r2SCAN gives tetragonal ZnPbBi2 (space group I-42d) a calculated density of 7.944 g/cm³, a mean nearest-neighbour (NN) spacing of 2.797 Å, a lattice constant a of 6.573 Å, a lattice parameter c of 13.36 Å and a ⟨dNN⟩ (Pb site, 4-fold coordination) of 3.014 Å. In experiments on NiTe (NiAs type, P63/mmc), the density is 8.5 g/cm³ (X-ray density, X-ray powder diffraction). r2SCAN predicts that NiTe (space group Cmcm) has a calculated density of 7.937 g/cm³, a mean nearest-neighbour (NN) spacing of 2.548 Å, a lattice constant a of 4.928 Å, a unit-cell edge length b of 6.955 Å, a lattice parameter c of 4.549 Å and a ⟨dNN⟩ (Ni site, 6-fold coordination) of 2.599 Å. r2SCAN predicts that monoclinic YFCl2 (space group C2/c) has a calculated density of 3.612 g/cm³, a mean nearest-neighbour (NN) spacing of 2.479 Å, a lattice constant a of 8.880 Å, a unit-cell edge length b of 5.786 Å, a lattice parameter c of 6.799 Å and a cell angle beta (conventional cell) of 109.7 deg. r2SCAN gives trigonal ZnHg5S2Te4 (space group P3m1) a calculated density of 7.327 g/cm³, a mean nearest-neighbour (NN) spacing of 2.674 Å, a lattice constant a of 4.441 Å, a lattice parameter c of 21.80 Å and a ⟨dNN⟩ (Zn site, 4-fold coordination) of 2.677 Å.